We ran PBE on ordered Sc4.5Al4.5SN8 in No. 8 (intermediate defect pair) and found that its shortest S–S distance is 3.850 Å.